DFT results

HfZrTiS6 (R3, #146) by rSCAN -> effective mass of electrons 0.62 m_e
InGaAsP (Cm, #8) by SCAN -> effective mass of electrons 0.05 m_e
In3GaO6 (R3, #146), +1% (0001) biaxial strain by PBEsol -> effective mass of electrons 0.15 m_e
TaVO5 (Pm, #6), under 15 GPa pressure by PBE (remark: doubtful) -> effective mass of electrons 1.16 m_e
B6N5Sb (R32) by LDA (remark: doubtful) -> effective mass of electrons 0.63 m_e
TiO2(B) (C2/m) by SCAN -> effective mass of electrons 2.10 m_e; vs experimental value: TiO2 (anatase, I41/amd): electron mass = 1 m_e (smallest effective mass, slightly oxygen-deficient)
WMoO6 (Pm), +1.2% biaxial strain in the (001) plane by optB88-vdW (remark: doubtful) -> effective mass of electrons 0.92 m_e
LuSi2TaO8 (I-4), +2.4% biaxial strain in the (001) plane, other dimensions held by PBE (remark: doubtful: the k-points may have missed a band edge, or a crossing of bands) -> effective mass of electrons 4.48 m_e